Relaxed structures from a DFT study of these cases:
- an O vacancy with added NH near the interface of monoclinic HfO2(001) on amorphous SiO2
- an O vacancy near the interface of monoclinic HfO2(001) on amorphous SiO2

They can include metastable forms and reference structures, such as a clean host or a free molecule. Learned potentials proposed many of the starting structures, and made any amorphous part.

A periodic cell (HHf50NO177Si39, charge +1, net moment 1 μB), relaxed in r2SCAN:
268
Lattice="11.4649 0 0 0.1224 11.5557 0 0 0 26.6217" pbc="T T T"
O 0.541 4.088 0.049
O 10.493 1.847 0.105
O 2.888 8.651 0.094
O 7.944 8.853 0.119
O 3.451 11.328 0.095
O 1.18 6.741 0.208
O 6.146 4.168 0.303
O 2.785 2.302 0.516
O 9.654 5.301 0.541
O 0.595 9.319 0.514
O 7.455 0.264 0.625
Hf 5.682 11.412 0.68
O 5.47 7.018 0.755
Hf 3.558 6.788 0.942
Hf 10.002 9.025 0.976
Hf 0.784 2.241 1.217
Hf 7.758 4.501 1.234
Hf 9.128 0.795 1.4
Hf 4.724 3.198 1.381
Hf 2.411 10.105 1.549
Hf 0.14 5.59 1.579
Hf 6.831 8.001 1.676
O 1.194 0.321 1.784
O 8.31 2.698 1.812
O 3.612 4.908 1.756
O 5.857 9.738 1.894
O 10.642 7.364 2.011
O 5.477 1.458 2.369
O 10.137 10.7 2.412
O 0.918 3.781 2.543
O 7.755 6.174 2.464
O 3.295 8.363 2.572
O 10.819 1.756 2.744
O 8.621 8.679 2.728
O 6.301 4.033 2.825
O 1.677 6.282 2.83
O 3.859 10.975 2.786
O 3.545 2.859 3.236
O 10.334 5.123 3.238
O 8.145 0.566 3.288
O 1.25 9.742 3.279
O 5.895 7.588 3.5
Hf 0.218 0.009 3.654
Hf 7.146 2.301 3.68
Hf 2.625 4.626 3.692
Hf 9.502 6.976 3.706
Hf 4.842 9.357 3.745
Hf 3.98 1.062 4.027
Hf 10.865 3.361 4.148
Hf 1.778 7.941 4.126
Hf 8.677 10.312 4.097
Hf 6.325 5.696 4.165
O 1.943 0.79 4.42
O 8.86 3.04 4.514
O 4.327 5.398 4.48
O 6.663 10.039 4.463
O 11.234 7.561 4.577
O 5.87 1.319 5.042
O 1.313 3.639 5.103
O 8.225 5.932 5.119
O 10.559 10.551 5.069
O 3.653 8.251 5.165
O 11.153 1.473 5.346
O 6.603 3.784 5.392
O 2.068 6.082 5.423
O 8.954 8.393 5.377
O 4.379 10.726 5.358
O 3.601 2.049 5.917
O 1.371 8.981 5.932
O 8.29 11.313 5.933
O 10.504 4.394 5.963
O 5.963 6.598 6.057
Hf 1.597 1.741 6.283
Hf 8.487 4.058 6.34
Hf 10.859 8.629 6.338
Hf 6.29 10.968 6.293
Hf 3.938 6.361 6.369
Hf 9.915 0.419 6.717
Hf 5.325 2.751 6.714
Hf 3.117 9.656 6.742
Hf 0.779 5.069 6.774
Hf 7.707 7.353 6.777
O 4.371 4.535 7.145
O 6.723 9.13 7.108
O 2.146 11.447 7.06
O 8.993 2.245 7.154
O 11.33 6.867 7.248
O 6.222 1.054 7.667
O 1.656 3.366 7.712
O 10.896 10.274 7.689
O 8.586 5.663 7.771
O 4.015 7.962 7.774
O 4.79 10.524 7.944
O 0.112 1.292 7.96
O 7.028 3.631 7.998
O 2.454 5.933 8.05
O 9.355 8.205 8.032
O 8.83 0.075 8.524
O 2.015 9.294 8.527
O 4.287 2.43 8.562
O 11.147 4.714 8.624
O 6.672 7.035 8.687
Hf 7.917 1.87 8.906
Hf 5.683 8.809 8.941
Hf 1.103 11.106 8.88
Hf 3.328 4.212 8.97
Hf 10.225 6.518 9.046
Hf 4.713 0.593 9.285
Hf 0.165 2.908 9.36
Hf 7.099 5.206 9.419
Hf 2.533 7.548 9.441
Hf 9.402 9.829 9.364
O 2.711 0.242 9.687
O 7.418 9.525 9.742
O 9.645 2.4 9.918
O 5.104 4.886 9.868
O 0.546 7.102 9.944
O 6.589 0.839 10.26
O 2.025 3.183 10.296
O 11.289 10.128 10.301
O 8.958 5.387 10.397
O 4.431 7.717 10.389
O 0.45 1.019 10.539
O 7.335 3.296 10.538
O 5.151 10.214 10.526
O 2.835 5.598 10.635
O 9.714 7.908 10.709
O 4.324 1.578 11.105
O 2.114 8.884 11.142
O 8.97 11.027 11.104
O 11.256 3.875 11.259
Hf 2.33 1.222 11.52
O 6.716 6.146 11.537
Hf 9.214 3.667 11.582
Hf 4.714 5.904 11.635
Hf 7.073 10.479 11.598
Hf 0.157 8.216 11.652
Hf 10.584 0.119 11.78
Hf 6.146 2.199 11.808
Hf 3.878 9.451 11.927
Hf 1.566 4.585 12.027
Hf 8.419 7.029 12.373
O 7.659 8.825 12.409
O 5.003 3.835 12.494
O 1.483 6.881 12.549
N 3.123 11.21 12.571
O 10.725 9.805 12.732
O 9.677 1.684 12.846
O 7.254 0.693 12.87
O 2.534 2.88 12.851
O 7.634 3.1 13.048
O 4.017 7.706 13.023
O 0.704 0.509 13.082
O 9.375 4.988 13.077
O 5.499 10.513 13.073
O 10.518 7.121 13.177
O 3.289 5.384 13.264
H 10.069 9.579 13.405
Si 3.994 3.077 13.559
Si 2.721 6.871 13.594
O 4.799 1.591 13.65
Si 8.26 1.737 13.67
O 0.49 4.806 13.653
Si 10.609 5.619 13.944
O 1.546 9.736 14.229
Si 5.019 0.019 14.257
O 8.091 6.94 14.351
Si 0.882 11.242 14.47
O 3.858 3.526 15.058
O 2.278 7.359 15.076
O 10.838 11.015 15.074
O 4.029 10.89 15.181
O 8.213 1.703 15.288
O 6.178 0.241 15.357
O 10.415 5.42 15.539
Si 1.586 8.748 15.547
O 8.993 9.15 15.462
O 1.623 0.387 15.65
Si 8.246 7.7 15.749
O 11.501 8.626 15.97
Si 10.357 9.785 16.045
Si 6.887 1.384 16.235
Si 2.947 11.071 16.341
O 5.977 2.727 16.414
O 6.795 7.903 16.397
Si 4.586 3.575 16.489
O 2.398 9.571 16.69
O 4.776 5.149 16.779
O 9.079 6.979 16.967
Si 10.277 5.897 17.081
O 3.51 2.947 17.505
O 10.189 10.334 17.523
O 3.409 0.294 17.61
O 0.195 6.584 17.563
O 4.593 7.711 17.631
O 7.2 0.788 17.702
Si 6.096 8.333 17.776
Si 4.223 6.152 17.931
O 6.306 9.923 17.866
O 2.645 6.001 18.136
O 10.011 4.744 18.229
Si 3.062 1.684 18.389
O 1.482 1.688 18.689
Si 7.012 11.098 18.726
Si 1.228 6.386 18.785
Si 10.039 10.595 19.106
O 6.675 7.711 19.171
O 5.008 5.675 19.257
O 8.442 10.697 19.398
O 10.718 0.385 19.466
O 1.354 7.745 19.63
O 3.956 1.757 19.713
Si 10.716 4.412 19.692
O 0.667 5.2 19.727
Si 0.368 1.483 19.855
O 10.742 9.383 19.922
O 5.917 11.402 19.869
O 11.008 2.856 19.962
Si 6.168 6.455 20.059
O 7.413 5.483 20.333
Si 0.732 8.937 20.501
O 1.803 10.164 20.459
Si 4.806 0.809 20.703
O 9.817 4.885 20.953
O 1.168 1.036 21.214
O 5.84 1.73 21.518
O 5.486 6.847 21.487
O 3.665 0.019 21.576
Si 8.346 5.029 21.573
Si 2.181 11.27 21.6
O 5.236 4.214 21.977
O 0.557 8.491 22.052
O 7.762 3.604 22.151
Si 6.257 3.018 22.375
Si 5.043 5.717 22.563
O 8.308 6.193 22.725
O 1.697 10.633 23.034
O 3.548 5.841 23.098
Si 0.745 9.341 23.415
O 6.066 2.496 23.907
O 5.999 5.834 23.865
Si 7.392 6.603 24.015
O 10.769 9.802 23.966
O 10.133 0.7 24.331
O 7.117 8.168 24.271
O 11.245 2.986 24.412
O 1.704 4.701 24.354
O 8.276 10.423 24.508
O 3.535 1.433 24.587
Si 3.219 5.185 24.552
O 1.344 8.411 24.595
O 10.699 5.5 24.761
Si 9.806 10.768 24.808
Si 4.81 2.439 24.899
O 4.131 3.894 24.936
Si 0.333 4.364 25.06
Si 11.094 1.615 25.204
O 8.132 6.024 25.346
Si 7.273 9.419 25.301
O 1.128 1.073 25.679
O 3.456 6.231 25.705
O 5.938 10.2 25.725
Si 9.684 6.214 25.788
Si 2.764 1.097 25.976
O 10.14 7.725 26.015
Si 1.388 8.223 26.193
O 5.218 1.834 26.372
O 9.976 10.775 26.43

A periodic cell (HHf50NO177Si39, charge +2), relaxed in r2SCAN:
268
Lattice="11.4649 0 0 0.1224 11.5557 0 0 0 26.6217" pbc="T T T"
O 10.499 1.815 0.111
O 0.548 4.054 0.053
O 2.895 8.613 0.094
O 7.949 8.821 0.12
O 3.452 11.294 0.096
O 1.183 6.71 0.207
O 6.147 4.128 0.306
O 2.796 2.265 0.527
O 9.661 5.271 0.543
O 0.603 9.287 0.509
O 7.46 0.228 0.636
Hf 5.687 11.377 0.667
O 5.473 6.971 0.776
Hf 3.557 6.747 0.941
Hf 10.011 8.993 0.971
Hf 0.792 2.207 1.216
Hf 7.764 4.468 1.226
Hf 9.136 0.76 1.397
Hf 4.725 3.161 1.38
Hf 2.414 10.071 1.54
Hf 0.142 5.556 1.572
Hf 6.837 7.97 1.67
O 1.198 0.288 1.792
O 8.312 2.665 1.817
O 3.607 4.864 1.762
O 5.853 9.701 1.894
O 10.652 7.334 2.019
O 5.48 1.428 2.381
O 10.141 10.668 2.418
O 0.922 3.746 2.55
O 7.763 6.139 2.465
O 3.296 8.332 2.572
O 8.625 8.646 2.735
O 10.825 1.724 2.755
O 6.307 4.004 2.824
O 1.681 6.248 2.826
O 3.856 10.944 2.793
O 10.341 5.087 3.246
O 8.152 0.534 3.296
O 3.548 2.822 3.263
O 1.245 9.703 3.273
O 5.91 7.559 3.51
Hf 7.147 2.265 3.668
Hf 2.619 4.587 3.688
Hf 9.508 6.941 3.701
Hf 4.843 9.32 3.734
Hf 0.341 11.524 3.653
Hf 3.975 1.02 4.033
Hf 10.867 3.321 4.149
Hf 6.338 5.664 4.148
Hf 1.77 7.904 4.109
Hf 8.681 10.28 4.095
O 1.942 0.746 4.444
O 8.859 3.014 4.522
O 4.334 5.374 4.464
O 6.664 10.014 4.463
O 11.23 7.515 4.594
O 5.869 1.282 5.05
O 1.308 3.591 5.119
O 8.229 5.899 5.126
O 10.558 10.513 5.072
O 3.648 8.203 5.156
O 11.15 1.437 5.365
O 6.596 3.748 5.39
O 2.062 6.031 5.418
O 8.952 8.359 5.392
O 4.373 10.678 5.36
O 1.368 8.942 5.917
O 8.29 11.276 5.947
O 3.603 1.974 5.97
O 10.497 4.364 5.984
O 5.974 6.553 6.064
Hf 1.593 1.673 6.306
Hf 8.48 4.035 6.333
Hf 3.954 6.321 6.324
Hf 10.861 8.601 6.343
Hf 6.29 10.948 6.277
Hf 9.919 0.391 6.723
Hf 5.336 2.715 6.704
Hf 3.107 9.608 6.72
Hf 0.766 5.023 6.764
Hf 7.715 7.323 6.775
O 4.338 4.481 7.128
O 6.706 9.102 7.113
O 2.112 11.365 7.077
O 8.987 2.229 7.162
O 11.348 6.84 7.285
O 6.215 1.021 7.676
O 1.65 3.325 7.732
O 10.881 10.251 7.683
O 8.585 5.648 7.788
O 4.02 7.908 7.76
O 4.762 10.501 7.949
O 0.111 1.236 7.995
O 7.014 3.622 7.993
O 2.45 5.883 8.012
O 9.35 8.174 8.048
O 8.816 0.085 8.539
O 1.974 9.172 8.498
O 4.364 2.435 8.625
O 11.192 4.703 8.691
O 6.652 7.029 8.713
Hf 7.899 1.869 8.9
Hf 3.326 4.139 8.936
Hf 5.67 8.798 8.904
Hf 1.13 10.996 8.941
Hf 10.238 6.509 9.077
Hf 4.702 0.56 9.284
Hf 2.469 7.396 9.326
Hf 9.352 9.835 9.335
Hf 0.126 2.834 9.36
Hf 7.098 5.192 9.416
O 2.695 0.402 9.607
O 7.368 9.571 9.723
O 5.057 4.925 9.847
O 9.613 2.429 9.909
O 0.548 7.198 10.013
O 6.566 0.852 10.284
O 2.033 3.054 10.314
O 11.18 10.084 10.251
O 8.958 5.362 10.39
O 4.247 7.727 10.437
O 7.299 3.305 10.545
O 5.133 10.189 10.52
O 0.429 0.952 10.573
O 2.735 5.525 10.599
O 9.61 7.924 10.743
O 2.195 9.768 10.854
O 4.29 1.452 11.201
O 8.946 10.979 11.165
O 11.267 3.743 11.33
Hf 2.273 1.242 11.487
O 6.682 6.113 11.533
Hf 9.201 3.658 11.607
Hf 4.692 5.888 11.637
Hf 7.041 10.513 11.586
Hf 11.444 8.402 11.715
Hf 6.109 2.219 11.805
Hf 10.573 0.08 11.881
Hf 3.99 9.293 11.906
Hf 1.592 4.471 11.972
N 2.43 10.666 11.971
Hf 8.331 7.083 12.376
O 7.372 8.784 12.372
O 4.915 3.88 12.485
O 1.861 7.844 12.483
H 1.843 10.346 12.747
O 10.998 9.966 12.778
O 7.159 0.7 12.905
O 9.602 1.68 12.871
O 2.523 2.861 12.898
O 9.426 5.036 13.045
O 5.273 10.605 13.043
O 7.589 3.114 13.054
O 3.116 5.568 13.142
O 4.312 7.669 13.117
O 0.721 0.776 13.237
O 10.456 7.275 13.172
O 0.597 5.307 13.412
Si 3.981 3.1 13.598
Si 2.804 7.108 13.58
O 4.809 1.663 13.68
Si 8.194 1.74 13.693
Si 10.607 5.778 13.889
Si 4.99 0.096 14.283
O 8.079 6.955 14.343
O 1.521 10.052 14.394
Si 0.738 11.503 14.628
O 3.768 11.243 15.024
O 3.832 3.656 15.053
O 2.323 7.574 15.057
O 10.691 11.173 15.136
O 8.116 1.699 15.303
O 6.103 0.185 15.425
O 10.526 5.442 15.466
O 8.937 9.163 15.496
Si 1.583 8.931 15.586
Si 8.232 7.703 15.757
O 1.433 0.579 15.889
O 11.496 8.755 15.972
Si 10.284 9.856 16.034
Si 6.815 1.375 16.275
O 5.891 2.714 16.398
O 6.786 7.864 16.424
Si 2.856 11.26 16.366
Si 4.558 3.647 16.505
O 2.441 9.719 16.726
O 4.808 5.208 16.788
O 9.09 6.925 16.91
Si 10.323 5.892 17.028
O 3.471 3.06 17.53
O 0.208 6.625 17.523
O 10.11 10.346 17.538
O 3.49 0.426 17.575
O 7.152 0.815 17.74
O 4.594 7.758 17.666
Si 6.113 8.337 17.805
Si 4.223 6.198 17.945
O 6.368 9.92 17.873
O 2.644 6.039 18.106
O 10.066 4.726 18.16
Si 3.096 1.77 18.42
O 1.527 1.701 18.738
Si 1.229 6.426 18.759
Si 7.008 11.108 18.764
Si 10.027 10.627 19.119
O 6.684 7.707 19.198
O 4.981 5.699 19.277
O 10.737 0.408 19.443
O 8.438 10.762 19.455
O 1.347 7.787 19.599
O 4.017 1.826 19.724
Si 10.731 4.426 19.653
O 0.668 5.238 19.697
Si 0.378 1.498 19.87
O 10.734 9.416 19.933
O 5.874 11.377 19.875
O 11.029 2.878 19.951
Si 6.163 6.449 20.077
O 7.392 5.453 20.329
Si 0.728 8.962 20.495
O 1.798 10.19 20.464
Si 4.81 0.825 20.715
O 9.81 4.901 20.896
O 1.14 1.048 21.249
O 5.88 1.698 21.535
O 5.497 6.83 21.514
O 3.645 0.064 21.577
Si 8.352 5.013 21.554
Si 2.168 11.287 21.615
O 5.257 4.185 21.983
O 0.567 8.491 22.042
O 7.79 3.586 22.148
Si 6.287 2.996 22.383
Si 5.056 5.685 22.573
O 8.316 6.17 22.715
O 1.7 10.628 23.046
O 3.558 5.799 23.105
Si 0.756 9.325 23.413
O 6.089 2.477 23.918
O 6.011 5.797 23.878
Si 7.403 6.569 24.009
O 10.779 9.77 23.979
O 10.139 0.67 24.336
O 7.129 8.133 24.271
O 11.242 2.959 24.416
O 1.716 4.657 24.36
O 8.282 10.394 24.513
O 3.549 1.402 24.59
Si 3.229 5.145 24.555
O 1.357 8.385 24.588
O 10.716 5.474 24.765
Si 9.813 10.738 24.811
Si 4.827 2.407 24.901
O 4.141 3.858 24.955
Si 0.341 4.332 25.061
Si 11.098 1.587 25.206
O 8.144 5.99 25.343
Si 7.282 9.384 25.296
O 1.135 1.055 25.689
O 3.462 6.194 25.71
O 5.945 10.163 25.725
Si 9.693 6.183 25.786
Si 2.774 1.068 25.976
O 10.146 7.693 26.021
Si 1.396 8.191 26.183
O 5.228 1.794 26.376
O 9.978 10.746 26.437

A periodic cell (HHf50NO177Si39, charge +2), relaxed in r2SCAN:
268
Lattice="11.4649 0 0 0.1224 11.5557 0 0 0 26.6217" pbc="T T T"
O 0.533 4.061 0.028
O 10.495 1.816 0.081
O 2.885 8.623 0.064
O 7.944 8.845 0.107
O 3.446 11.301 0.076
O 1.175 6.716 0.189
O 6.128 4.145 0.28
O 2.781 2.274 0.496
O 9.661 5.275 0.536
O 0.596 9.296 0.482
O 7.451 0.242 0.613
O 5.474 6.992 0.734
Hf 5.676 11.39 0.662
Hf 3.561 6.765 0.913
Hf 10.005 9.005 0.949
Hf 0.784 2.218 1.189
Hf 7.749 4.483 1.195
Hf 9.127 0.774 1.37
Hf 4.713 3.176 1.36
Hf 2.407 10.079 1.516
Hf 0.141 5.566 1.553
Hf 6.834 7.979 1.65
O 3.606 4.888 1.742
O 1.194 0.297 1.766
O 8.303 2.679 1.786
O 5.853 9.711 1.877
O 10.646 7.345 1.994
O 5.476 1.441 2.364
O 7.756 6.15 2.438
O 10.135 10.68 2.389
O 0.919 3.757 2.523
O 3.293 8.342 2.547
O 10.821 1.733 2.728
O 8.622 8.656 2.712
O 6.298 4.015 2.798
O 1.674 6.26 2.818
O 3.856 10.953 2.767
O 3.53 2.829 3.217
O 10.341 5.101 3.226
O 8.146 0.546 3.269
O 1.244 9.713 3.251
O 5.896 7.565 3.481
Hf 7.142 2.278 3.644
Hf 0.34 11.536 3.625
Hf 2.623 4.603 3.667
Hf 9.509 6.952 3.676
Hf 4.841 9.332 3.717
Hf 3.978 1.037 4.002
Hf 10.868 3.336 4.12
Hf 6.327 5.673 4.128
Hf 1.78 7.919 4.095
Hf 8.677 10.291 4.065
O 1.943 0.746 4.422
O 6.662 10.024 4.44
O 8.861 3.017 4.488
O 4.328 5.373 4.46
O 11.238 7.537 4.564
O 5.869 1.291 5.029
O 10.553 10.529 5.04
O 1.313 3.61 5.092
O 8.223 5.907 5.09
O 3.651 8.223 5.14
O 11.157 1.449 5.341
O 4.376 10.698 5.345
O 6.595 3.755 5.365
O 2.068 6.055 5.41
O 8.959 8.368 5.363
O 3.601 2.033 5.893
O 10.501 4.369 5.945
O 1.375 8.978 5.91
O 8.289 11.291 5.918
O 5.967 6.569 6.036
Hf 1.605 1.713 6.263
Hf 8.486 4.031 6.298
Hf 3.944 6.333 6.333
Hf 10.866 8.602 6.312
Hf 6.291 10.96 6.257
Hf 9.914 0.399 6.685
Hf 5.324 2.724 6.684
Hf 0.774 5.035 6.746
Hf 7.714 7.325 6.734
Hf 3.119 9.633 6.714
O 8.987 2.223 7.132
O 4.356 4.501 7.133
O 6.719 9.108 7.07
O 2.192 11.447 7.101
O 11.341 6.84 7.237
O 10.899 10.262 7.644
O 6.215 1.036 7.662
O 1.657 3.336 7.714
O 8.584 5.642 7.732
O 4.008 7.94 7.738
O 4.792 10.509 7.942
O 0.112 1.259 7.968
O 7.023 3.608 7.966
O 2.445 5.897 8.034
O 9.367 8.17 8.028
O 8.832 0.066 8.518
O 4.256 2.383 8.545
O 2.006 9.262 8.514
O 11.161 4.68 8.612
O 6.676 7.025 8.655
Hf 7.911 1.858 8.874
Hf 3.314 4.168 8.939
Hf 5.705 8.797 8.872
Hf 1.113 11.09 8.884
Hf 10.233 6.479 9.035
Hf 4.711 0.571 9.281
Hf 0.139 2.859 9.349
Hf 9.432 9.818 9.302
Hf 7.128 5.185 9.357
Hf 2.462 7.496 9.368
O 7.43 9.539 9.681
O 2.735 0.134 9.818
O 5.105 4.889 9.8
O 9.625 2.403 9.88
O 0.523 7.075 9.941
O 11.283 10.092 10.2
O 6.578 0.837 10.267
O 2.023 3.086 10.318
O 8.972 5.317 10.321
O 4.404 7.711 10.327
O 7.299 3.298 10.523
O 5.179 10.189 10.537
O 0.487 0.973 10.579
O 2.829 5.547 10.635
O 9.659 7.895 10.78
O 4.316 1.61 11.1
O 2.118 8.848 11.142
O 9.015 10.908 11.128
O 11.233 3.843 11.24
Hf 2.347 1.279 11.531
O 6.737 6.159 11.477
Hf 7.113 10.495 11.491
Hf 9.181 3.64 11.552
Hf 4.759 5.862 11.55
Hf 11.545 8.184 11.735
Hf 6.111 2.219 11.821
Hf 3.897 9.191 11.758
Hf 10.795 11.492 11.842
Hf 1.485 4.587 12.002
O 5.053 3.972 12.445
Hf 8.346 7.102 12.421
O 7.307 8.81 12.415
O 1.504 6.821 12.583
N 3.464 11.119 12.64
O 11.09 9.797 12.715
O 9.662 1.514 12.835
O 2.549 2.96 12.837
O 7.14 0.6 12.892
O 7.669 2.996 13.017
O 9.296 4.996 13.028
O 4.053 7.583 12.987
O 0.874 0.568 13.148
O 4.891 10.922 13.094
O 10.474 7.091 13.223
O 3.284 5.28 13.347
H 2.944 10.815 13.468
Si 8.255 1.608 13.641
Si 3.933 3.472 13.575
O 0.416 4.774 13.635
Si 2.732 6.808 13.63
O 4.824 1.911 13.659
Si 10.527 5.574 13.944
O 1.663 9.904 14.32
Si 4.867 0.456 14.4
O 8.025 6.95 14.373
Si 0.777 11.31 14.546
O 10.696 11.013 14.954
O 3.85 3.635 15.144
O 2.346 7.448 15.064
O 3.592 0.083 15.25
O 8.198 1.625 15.261
O 6.09 0.278 15.394
O 10.324 5.331 15.53
O 8.987 9.078 15.53
Si 1.68 8.847 15.581
Si 8.212 7.662 15.803
O 1.253 0.366 15.941
O 0.131 8.746 16.001
Si 10.335 9.8 16.005
Si 6.899 1.41 16.253
O 6.014 2.771 16.397
O 6.763 7.889 16.445
Si 4.635 3.637 16.547
Si 2.761 11.266 16.502
O 2.582 9.649 16.674
O 4.856 5.2 16.858
O 9.025 6.885 16.99
Si 10.233 5.814 17.081
O 0.164 6.518 17.501
O 10.174 10.405 17.469
O 3.591 2.983 17.57
O 7.198 0.811 17.706
O 4.573 7.751 17.689
O 3.235 0.358 17.825
Si 6.086 8.352 17.827
O 6.334 9.939 17.885
Si 4.213 6.191 17.983
O 2.627 6.006 18.091
O 9.993 4.678 18.245
Si 3.052 1.819 18.533
Si 1.196 6.364 18.738
Si 7.026 11.125 18.745
O 1.48 1.965 18.815
Si 10.063 10.651 19.059
O 6.659 7.73 19.222
O 4.943 5.728 19.342
O 10.779 0.428 19.395
O 8.471 10.761 19.397
O 1.301 7.741 19.559
Si 10.693 4.412 19.727
O 0.658 5.179 19.695
O 3.979 1.857 19.831
Si 0.354 1.545 19.915
O 10.751 9.429 19.87
O 5.908 11.446 19.857
O 10.925 2.866 20.108
Si 6.151 6.474 20.112
O 7.385 5.48 20.352
O 1.817 10.141 20.439
Si 0.721 8.936 20.459
Si 4.818 0.825 20.748
O 9.809 4.974 20.959
O 1.16 1.006 21.233
O 3.666 0 21.571
O 5.878 1.689 21.591
Si 8.336 5.043 21.587
O 5.505 6.855 21.557
Si 2.184 11.238 21.593
O 5.265 4.197 21.987
O 0.535 8.474 22.006
O 7.791 3.598 22.155
Si 6.291 3.01 22.402
Si 5.045 5.691 22.588
O 8.279 6.185 22.756
O 1.7 10.588 23.02
O 3.536 5.796 23.085
Si 0.736 9.301 23.383
O 6.098 2.518 23.945
O 5.974 5.795 23.913
O 10.764 9.764 23.945
Si 7.361 6.577 24.047
O 10.136 0.667 24.303
O 1.68 4.688 24.334
O 7.088 8.142 24.285
O 11.235 2.958 24.388
Si 3.198 5.152 24.538
O 8.271 10.397 24.485
O 3.555 1.4 24.57
O 1.333 8.363 24.561
O 10.67 5.465 24.744
Si 9.804 10.738 24.781
Si 4.815 2.422 24.898
O 4.099 3.859 24.942
Si 0.313 4.337 25.037
Si 11.094 1.584 25.176
Si 7.267 9.406 25.289
O 8.108 6.001 25.381
O 1.131 1.051 25.653
O 3.445 6.204 25.686
O 5.933 10.189 25.711
Si 9.674 6.187 25.781
Si 2.766 1.071 25.95
O 10.132 7.698 26
Si 1.385 8.194 26.16
O 5.213 1.807 26.371
O 9.972 10.751 26.406
